Simulation summary

When F at the Σ11 (113)[1-10] symmetric tilt grain boundary of fcc Au (one solute atom per 0.71 nm²) is calculated with DFT-r2SCAN (remark: not checked against measurements), the surface binding energy of the solute relative to a substitutional site in bulk Au, negative for binding, at the most stable site on either fracture surface is -1.19 eV.